At the DD-r2SCANH level, Zn3Mg2S2Te3 in Imm2 shows a calculated band gap of 2.37 eV.

At the r2SCAN level, Y6C3Se2S in C2/m shows a crystallographic density Dx of 5.300 g/cm^3, a mean NN distance of 2.620 Å, a lattice constant a of 6.504 Å, a lattice constant b of 11.26 Å, a cell length c of 6.847 Å and a conventional unit cell angle β of 108.4 deg.

According to HISS, CdAuAgGeTe4 in I-4 has a directional harmonic mean hole mass ⟨1/mh*⟩⁻¹ of 0.179 m_0.

According to vdW-DF2, Zn2SiO4 in Pbam has a formation energy from the elements of -1.99 eV atom⁻¹. Measurements on Zn2SiO4 (willemite, R-3) find a formation enthalpy of -1636.5 kJ/mol (298 K).

At the PBEsol level, BiSrSe3 in C2/m shows an atomic volume of 31.6 A^3/atom.

At the r2SCAN level, Os2LaSi2 in I4/mmm shows a phonon contribution to the basal-plane electrical resistivity at room temperature of 27.64 μΩ-cm, a phonon contribution to the c-axis resistivity at room temperature of 11.49 μΩ-cm, an EPC constant λ of 0.263 and an electron mean free path at room temperature of 8.938 nm.

At the MS-PBEl level, AuCuSc2C in P4/mmm (under an applied pressure of 4 GPa) shows an atomic volume of 15.4 A^3/atom.

At the r2SCAN level, Cd2Na2RbCsO4 in Cm shows an atomic volume of 19.0 A^3/atom.